{"compound": "CaAl2Si2-type BaCd2As2", "space_group": "P-3m1", "method": "hybrid DFT (HSE06)", "electronic permittivity": 11.0, "refractive index": 3.32, "birefringence": 0.175, "reflectance below the gap": 0.288, "electronic polarisability [Å³ per formula unit]": 25.0}
{"compound": "AgMgPO4", "space_group": "I-4", "method": "DFT (r2SCAN)", "highest polar longitudinal frequency [cm-1]": 1110}
{"compound": "orthorhombic Pt3Si", "method": "r2SCAN + spin-orbit coupling", "remark": "The undoped crystal's own electrons and holes change the coefficient by 10 μV/K or more up to 10²¹ per cm³ at 300 K, up to 10²¹ at 600 K and up to 10²¹ at 900 K, and the second set's often at heavier doping and lower temperature too. Those values hang on the overlap, and on giving electrons and holes the same relaxation time", "undoped conductivity over relaxation time (300 K) [×10¹⁸ per Ω m s]": 100, "undoped conductivity over relaxation time (600 K) [×10¹⁸ per Ω m s]": 110, "undoped conductivity over relaxation time (900 K) [×10¹⁸ per Ω m s]": 120}
{"compound": "MoCr2Si6", "space_group": "C222, No. 21", "system": "holes", "method": "HSE06 + spin-orbit coupling", "highest power factor over relaxation time (300 K) [×10¹⁰ W/(m K² s)]": 8.6, "highest power factor over relaxation time (600 K) [×10¹⁰ W/(m K² s)]": 30, "highest power factor over relaxation time (900 K) [×10¹⁰ W/(m K² s)]": 51}